Computed values

Compound & Symmetry & Theory & Remark & Highest phonon wavenumber at q = 0 (without LO–TO splitting) [1/cm] \\
\hline
SrAgO2 & Cmmm & MACE-MPA-0 (machine-learned potential) & without LO-TO splitting & 401 \\